With DFT (PBEsol), we obtain for anatase (TiO2) (+2% biaxial strain in the (001) plane) a theoretical band gap of 1.92 eV. As measured, unstrained TiO2 (anatase, I41/amd) has a band gap of 3.2 eV. With revTPSS, we obtain for MnZnTe2 (Pmmm, orthorhombic) (+2.25% biaxial strain in the (010) plane) a net magnetic moment μ of 0.00 μB per atom. With DFT (r2SCAN), we obtain for GaIn2AlAs4 (P-42m, tetragonal) (+1.6% uniaxial strain along [001], other dimensions held) an electron band mass of 0.05 m0. Calculations on RuNiSi2 (P21) (-3% uniaxial strain along [001]) with MACE-MPA-0 (machine-learned potential) (remark: without LO-TO splitting) yield an ω_max(Γ) of 382 cm-1. Calculations on Pd2PtCoSi4 (Pm, monoclinic) with DFT (PBE) yield a smallest first-neighbour distance of palladium of 2.419 Å and a longest Pd bond length in the first coordination shell of 2.894 Å. With rev-vdW-DF2, we obtain for ordered Sn0.5Ge0.5S (Cmc21, orthorhombic) an electron band mass of 0.31 m0. Calculations on Na2TaNbO6 (P4/mmm) (-4.5% biaxial strain in the (001) plane, other dimensions held) with optB88-vdW yield a theoretical band gap of 1.87 eV. Calculations on SnSi11 (Cm, monoclinic) (-0.75% uniaxial strain along [001]) with PET-OMAD-S (machine-learned potential) yield a strain energy per atom of 0.476 meV/atom and a uniaxial stress (+ tensile, − compressive) of -0.942 GPa. With DFT (PBEsol), we obtain for GeV3C3Sn (Pmm2, orthorhombic) (at 6 GPa) an average DOS within approximately ±0.2 eV of the Fermi level of 0.503 states/eV per atom. With LAK, we obtain for PbCdCa (P-62m, hexagonal) an average DOS within approximately ±0.2 eV of the Fermi level of 0.145 states/eV per atom. Calculations on double perovskite OsZnBa2O6 with rev-vdW-DF2 yield a ΔE_f of -2.13 eV atom⁻¹. With DFT (r2SCAN), we obtain for NaPdMnF6 (P42nm) a net magnetic moment μ of 0.44 μB per atom.